DFT results

We ran r²SCAN on NaInSe2 in R-3m and found that its bulk modulus K is 44 GPa.
We ran r²SCAN on AlHfTe2 in No. 164 and found that its bulk modulus K is 31 GPa.